Relaxed structures from a DFT study of B on C's site next to P on Si's site in SiC (F-43m); 3C polytype

They can include metastable forms, forms that only their symmetry keeps from distorting, and reference structures, such as a clean host or a free molecule. Many lattices were held, and may come from another functional. Learned potentials proposed many of the starting structures, and made any amorphous part.

A supercell with the defect (1 B, 44 C, 1 P and 44 Si atoms), relaxed in r2SCAN:
90
Lattice="6.535 6.535 -4.3567 -6.535 4.3567 -6.535 -6.535 4.3567 6.535" pbc="T T T"
C -1.1 9.792 -9.806
Si 0.005 8.722 -8.717
Si -2.17 10.898 -8.717
C -1.084 7.629 -7.626
C -3.264 9.807 -7.628
C 1.091 9.793 -7.613
P -4.344 6.546 -6.545
Si 0.003 6.539 -6.531
Si -2.167 8.725 -6.55
Si 2.178 8.709 -6.534
Si -4.356 10.893 -6.537
B -5.412 5.481 -5.479
C -3.28 7.612 -5.486
C -5.449 14.136 -5.467
C -1.089 5.446 -5.443
C 1.091 7.621 -5.439
C -5.445 9.803 -5.443
C -1.09 9.8 -5.446
C -3.271 11.979 -5.444
Si -2.181 6.519 -4.352
Si 2.183 6.535 -4.355
Si -4.372 8.711 -4.352
Si 0.002 8.712 -4.358
Si -6.537 10.896 -4.355
Si -2.178 10.889 -4.359
Si -4.356 13.071 -4.356
Si -4.329 4.343 -4.34
Si -6.55 6.564 -4.34
C -1.077 3.265 -3.258
C 1.09 5.441 -3.268
C -7.636 5.451 -3.255
C -1.096 7.623 -3.276
C 3.27 7.627 -3.266
C -7.629 9.808 -3.264
C -3.267 9.794 -3.277
C 1.091 9.8 -3.268
C -5.447 11.982 -3.27
C -3.245 5.442 -3.242
C -5.45 7.647 -3.243
Si -6.535 4.359 -2.185
Si -2.169 4.353 -2.166
Si 2.194 4.366 -2.188
Si -8.719 6.536 -2.173
Si -4.357 6.536 -2.178
Si 0 6.529 -2.183
Si -6.537 8.726 -2.167
Si -2.18 8.709 -2.18
Si 2.18 8.715 -2.177
Si -8.704 10.91 -2.187
Si -4.36 10.891 -2.184
Si 0.001 10.884 -2.181
C -1.112 1.085 -1.11
C -3.269 3.267 -1.089
C 1.132 3.255 -1.075
C -5.451 5.448 -1.091
C -1.073 5.437 -1.084
C -7.635 7.636 -1.088
C -3.266 7.623 -1.088
C 1.088 7.616 -1.1
C -9.815 9.845 -1.076
C -5.447 9.81 -1.082
C -1.091 9.797 -1.095
C -3.272 11.975 -1.098
Si -2.177 2.18 -0.001
Si -4.36 4.358 -0.003
Si 0 4.354 0.02
Si -6.54 6.536 -0.002
Si -2.177 6.532 0
Si -8.717 8.711 0.018
Si -4.357 8.714 0
Si 0.001 8.702 -0.011
Si -2.187 10.889 -0.011
C -1.113 3.29 1.095
C -7.617 5.437 1.088
C -3.277 5.453 1.088
C -9.779 7.602 1.096
C -5.451 7.625 1.087
C -1.09 7.621 1.085
C -3.269 9.801 1.087
Si -2.19 4.369 2.179
Si -8.702 6.522 2.18
Si -4.363 6.537 2.175
Si -6.533 8.71 2.179
Si -2.178 8.713 2.173
Si -0.014 10.877 2.151
C -3.269 3.278 3.277
C -5.447 5.444 3.267
C -3.27 7.624 3.261
Si -4.372 4.354 4.36
Si -6.537 6.517 4.361

A supercell with the defect (1 B, 44 C, 1 P and 44 Si atoms), relaxed in HSE06:
90
Lattice="6.535 6.535 -4.3567 -6.535 4.3567 -6.535 -6.535 4.3567 6.535" pbc="T T T"
C -1.1 9.792 -9.806
Si 0.005 8.722 -8.717
Si -2.169 10.898 -8.717
C -1.084 7.629 -7.626
C -3.264 9.807 -7.628
C 1.091 9.792 -7.613
P -4.342 6.548 -6.546
Si 0.003 6.539 -6.531
Si -2.167 8.725 -6.55
Si 2.178 8.709 -6.534
Si -4.356 10.893 -6.537
B -5.411 5.482 -5.479
C -3.281 7.611 -5.488
C -5.449 14.136 -5.467
C -1.089 5.446 -5.444
C 1.091 7.621 -5.439
C -5.445 9.803 -5.443
C -1.09 9.8 -5.446
C -3.271 11.979 -5.444
Si -2.182 6.519 -4.353
Si 2.183 6.535 -4.355
Si -4.372 8.71 -4.353
Si 0.002 8.712 -4.357
Si -6.537 10.896 -4.356
Si -2.178 10.89 -4.359
Si -4.356 13.071 -4.356
Si -4.328 4.342 -4.339
Si -6.55 6.564 -4.34
C -1.077 3.265 -3.257
C 1.09 5.441 -3.268
C -7.636 5.452 -3.255
C -1.096 7.623 -3.277
C 3.27 7.627 -3.266
C -7.629 9.808 -3.264
C -3.267 9.794 -3.277
C 1.091 9.8 -3.268
C -5.448 11.982 -3.27
C -3.245 5.442 -3.242
C -5.45 7.647 -3.242
Si -6.535 4.359 -2.185
Si -2.168 4.353 -2.166
Si 2.194 4.367 -2.188
Si -8.719 6.536 -2.173
Si -4.357 6.536 -2.179
Si 0 6.529 -2.184
Si -6.537 8.726 -2.167
Si -2.181 8.709 -2.18
Si 2.18 8.715 -2.177
Si -8.704 10.91 -2.188
Si -4.36 10.89 -2.184
Si 0.001 10.884 -2.181
C -1.112 1.085 -1.111
C -3.269 3.266 -1.089
C 1.134 3.254 -1.074
C -5.451 5.448 -1.091
C -1.073 5.436 -1.084
C -7.636 7.636 -1.088
C -3.266 7.622 -1.088
C 1.088 7.616 -1.1
C -9.816 9.847 -1.074
C -5.447 9.81 -1.082
C -1.091 9.797 -1.095
C -3.272 11.975 -1.098
Si -2.177 2.18 0
Si -4.36 4.358 -0.003
Si 0.001 4.353 0.02
Si -6.54 6.536 -0.002
Si -2.177 6.531 0
Si -8.717 8.712 0.018
Si -4.357 8.713 0
Si 0.001 8.702 -0.012
Si -2.187 10.889 -0.011
C -1.113 3.29 1.095
C -7.617 5.437 1.088
C -3.278 5.453 1.088
C -9.779 7.601 1.096
C -5.451 7.625 1.087
C -1.09 7.621 1.085
C -3.269 9.801 1.087
Si -2.19 4.369 2.178
Si -8.701 6.522 2.181
Si -4.363 6.537 2.175
Si -6.534 8.71 2.179
Si -2.178 8.713 2.173
Si -0.014 10.877 2.15
C -3.27 3.279 3.277
C -5.447 5.444 3.267
C -3.27 7.624 3.261
Si -4.373 4.354 4.361
Si -6.536 6.517 4.362

A supercell with the defect (1 B, 44 C, 1 P and 44 Si atoms), relaxed in PBEsol:
90
Lattice="6.535 6.535 -4.3567 -6.535 4.3567 -6.535 -6.535 4.3567 6.535" pbc="T T T"
C -1.099 9.792 -9.806
Si 0.005 8.722 -8.717
Si -2.169 10.898 -8.717
C -1.084 7.629 -7.626
C -3.264 9.807 -7.628
C 1.091 9.793 -7.613
P -4.344 6.547 -6.545
Si 0.003 6.539 -6.53
Si -2.167 8.725 -6.55
Si 2.179 8.708 -6.534
Si -4.356 10.893 -6.537
B -5.41 5.482 -5.48
C -3.281 7.611 -5.489
C -5.449 14.136 -5.466
C -1.09 5.447 -5.444
C 1.091 7.621 -5.439
C -5.444 9.803 -5.443
C -1.089 9.8 -5.446
C -3.271 11.979 -5.443
Si -2.183 6.52 -4.354
Si 2.183 6.535 -4.355
Si -4.371 8.709 -4.353
Si 0.002 8.712 -4.357
Si -6.537 10.896 -4.356
Si -2.178 10.89 -4.359
Si -4.356 13.072 -4.355
Si -4.328 4.342 -4.339
Si -6.55 6.564 -4.34
C -1.077 3.265 -3.257
C 1.09 5.441 -3.269
C -7.636 5.451 -3.255
C -1.097 7.623 -3.277
C 3.271 7.627 -3.265
C -7.629 9.807 -3.264
C -3.266 9.793 -3.277
C 1.091 9.8 -3.268
C -5.448 11.982 -3.27
C -3.245 5.442 -3.242
C -5.45 7.647 -3.242
Si -6.535 4.359 -2.185
Si -2.168 4.353 -2.166
Si 2.193 4.367 -2.188
Si -8.719 6.536 -2.173
Si -4.357 6.536 -2.179
Si -0.001 6.529 -2.184
Si -6.537 8.726 -2.167
Si -2.18 8.709 -2.18
Si 2.181 8.715 -2.177
Si -8.705 10.91 -2.187
Si -4.36 10.89 -2.185
Si 0.002 10.884 -2.18
C -1.112 1.085 -1.11
C -3.269 3.266 -1.089
C 1.134 3.253 -1.073
C -5.451 5.449 -1.091
C -1.072 5.436 -1.084
C -7.636 7.636 -1.088
C -3.266 7.622 -1.088
C 1.088 7.616 -1.101
C -9.817 9.847 -1.074
C -5.447 9.811 -1.082
C -1.091 9.797 -1.094
C -3.273 11.975 -1.098
Si -2.177 2.18 0
Si -4.36 4.358 -0.003
Si 0.002 4.352 0.019
Si -6.54 6.537 -0.002
Si -2.176 6.531 0
Si -8.718 8.713 0.018
Si -4.357 8.713 0
Si 0.001 8.702 -0.012
Si -2.187 10.889 -0.011
C -1.113 3.29 1.095
C -7.617 5.437 1.088
C -3.278 5.453 1.087
C -9.779 7.602 1.097
C -5.451 7.626 1.086
C -1.09 7.621 1.085
C -3.269 9.801 1.088
Si -2.191 4.369 2.178
Si -8.7 6.522 2.181
Si -4.363 6.537 2.175
Si -6.534 8.71 2.179
Si -2.178 8.713 2.173
Si -0.014 10.877 2.151
C -3.269 3.279 3.277
C -5.447 5.444 3.268
C -3.27 7.624 3.261
Si -4.372 4.355 4.362
Si -6.535 6.518 4.363

A supercell with the defect (1 B, 44 C, 1 P and 44 Si atoms), relaxed in RPBE:
90
Lattice="6.535 6.535 -4.3567 -6.535 4.3567 -6.535 -6.535 4.3567 6.535" pbc="T T T"
C -1.099 9.792 -9.806
Si 0.005 8.722 -8.717
Si -2.169 10.898 -8.717
C -1.084 7.629 -7.626
C -3.264 9.807 -7.628
C 1.091 9.793 -7.613
P -4.345 6.546 -6.544
Si 0.003 6.539 -6.531
Si -2.167 8.725 -6.549
Si 2.179 8.709 -6.534
Si -4.356 10.893 -6.537
B -5.412 5.48 -5.478
C -3.279 7.613 -5.487
C -5.449 14.136 -5.466
C -1.09 5.447 -5.444
C 1.091 7.621 -5.439
C -5.444 9.803 -5.443
C -1.089 9.8 -5.446
C -3.271 11.979 -5.443
Si -2.182 6.52 -4.353
Si 2.183 6.535 -4.355
Si -4.371 8.71 -4.353
Si 0.002 8.712 -4.357
Si -6.537 10.896 -4.356
Si -2.178 10.89 -4.359
Si -4.356 13.072 -4.355
Si -4.329 4.342 -4.339
Si -6.55 6.563 -4.34
C -1.077 3.265 -3.257
C 1.09 5.441 -3.269
C -7.636 5.451 -3.255
C -1.096 7.623 -3.277
C 3.271 7.627 -3.266
C -7.629 9.807 -3.264
C -3.266 9.794 -3.277
C 1.091 9.8 -3.268
C -5.448 11.982 -3.27
C -3.246 5.442 -3.242
C -5.45 7.646 -3.243
Si -6.535 4.359 -2.185
Si -2.169 4.353 -2.166
Si 2.193 4.367 -2.189
Si -8.719 6.536 -2.173
Si -4.357 6.536 -2.179
Si -0.001 6.529 -2.184
Si -6.537 8.726 -2.167
Si -2.181 8.709 -2.18
Si 2.181 8.715 -2.177
Si -8.704 10.909 -2.188
Si -4.36 10.89 -2.185
Si 0.001 10.884 -2.18
C -1.112 1.085 -1.11
C -3.269 3.266 -1.089
C 1.132 3.255 -1.075
C -5.451 5.448 -1.091
C -1.073 5.436 -1.084
C -7.636 7.636 -1.088
C -3.266 7.622 -1.088
C 1.088 7.616 -1.101
C -9.815 9.845 -1.076
C -5.447 9.81 -1.082
C -1.091 9.797 -1.094
C -3.273 11.975 -1.098
Si -2.177 2.18 0
Si -4.36 4.358 -0.003
Si 0.001 4.353 0.019
Si -6.54 6.537 -0.002
Si -2.176 6.531 0
Si -8.718 8.712 0.017
Si -4.357 8.713 0
Si 0 8.702 -0.012
Si -2.187 10.889 -0.011
C -1.113 3.289 1.095
C -7.617 5.437 1.088
C -3.278 5.453 1.087
C -9.78 7.602 1.096
C -5.451 7.625 1.086
C -1.09 7.621 1.085
C -3.269 9.801 1.087
Si -2.19 4.369 2.178
Si -8.701 6.522 2.181
Si -4.363 6.537 2.175
Si -6.534 8.71 2.179
Si -2.178 8.713 2.173
Si -0.014 10.877 2.152
C -3.269 3.278 3.277
C -5.447 5.444 3.267
C -3.27 7.624 3.261
Si -4.372 4.354 4.361
Si -6.536 6.518 4.362
